TiWPt2Si4 (P4/mmm, tetragonal), Ta dopant on a Ti site, substituted fraction x = 1/4 by r²SCAN+D3(BJ) → density of states within about 0.4 eV of the Fermi level 0.435 states/eV per atom
alpha-Cr by HSE06 → density of states within about 0.4 eV of the Fermi level 0.439 states/eV per atom
NbW3S4Se4 (P-6m2, hexagonal), neutral antisite W on the Se sublattice (site 2 of 2), cell size N_atoms = 36 by SCAN → density of states within about 0.4 eV of the Fermi level 0.275 states/eV per atom
BaAuAgGe2 (I-4m2, tetragonal) by SCAN+rVV10 → density of states within about 0.4 eV of the Fermi level 0.359 states/eV per atom
MnPt4Pd3 (I4/mmm, tetragonal), neutral O in an interstitial position, cell size N_atoms = 32 by HSE06 → density of states within about 0.4 eV of the Fermi level 0.536 states/eV per atom, spin polarisation near the Fermi level -17.30 %, net spin moment of the cell 25.01 μB, largest spin moment on one atom 4.365 μB
Ti2Al5 (I4/mmm, tetragonal) by TPSS → density of states within about 0.4 eV of the Fermi level 0.688 states/eV per atom
PdPt11Te6 (P1), close pair by r²SCAN+SOC → density of states within about 0.4 eV of the Fermi level 0.449 states/eV per atom
HfZrTaSi6 (P2, monoclinic), Nb dopant on a Ta site, substituted fraction x = 1/4 by TM → density of states within about 0.4 eV of the Fermi level 0.287 states/eV per atom
Hf2TiGe2 (P4/mbm), neutral C interstitial, 30-atom cell by vdW-DF3-opt1 → density of states within about 0.4 eV of the Fermi level 0.658 states/eV per atom
TaRe3S4Te4 (R3m), Sb substituting for Ta, 1 in 4 by HSE06 → density of states within about 0.4 eV of the Fermi level 0.299 states/eV per atom
FeTa2S6 (C2/m, monoclinic) by r²SCAN+rVV10 → density of states within about 0.4 eV of the Fermi level 0.185 states/eV per atom, spin polarisation near the Fermi level -22.21 %, largest spin moment on one atom 2.465 μB
CuAl2O4 spinel by LDA → density of states within about 0.4 eV of the Fermi level 0.536 states/eV per atom, spin polarisation near the Fermi level -51.37 %, largest spin moment on one atom 0.586 μB
ScZrTe (P4/nmm, tetragonal), W dopant on a Sc site, substituted fraction x = 1/8 by mBEEF → density of states within about 0.4 eV of the Fermi level 0.693 states/eV per atom
TaPtS2Se2, Cl dopant on a Se site (next to 2 Pt and 1 Ta) in a sheet, x_Cl = 6.25% by SOGGA → density of states within about 0.4 eV of the Fermi level 0.352 states/eV per atom
Nb2CrFe3 (P63/mmc, hexagonal) by BEEF-vdW → density of states within about 0.4 eV of the Fermi level 1.346 states/eV per atom, spin polarisation near the Fermi level -12.31 %, largest spin moment on one atom 0.855 μB
LuNi4Cd (F-43m, cubic), neutral antisite Ni on the Cd sublattice, cell size N_atoms = 24 by r2SCAN → density of states within about 0.4 eV of the Fermi level 1.013 states/eV per atom